the reaction TiI4* + SiI3* → TiI3* + SiI4* on Si-terminated C54-TiSi2(111)
functional: rev-vdW-DF2
remark: close to its periodic image, so may depend on the cell's size
Ti–I distance in the transition state, breaking bond: 3.73 Å
I-Si bond length in the transition state (forming bond): 3.07 Å
absolute value of the transition-state imaginary frequency, frozen slab: 26 cm^-1
q_Bader(ads) at the TS: -0.58 e
E_ZPE(TS) − E_ZPE(IS): 0.00 eV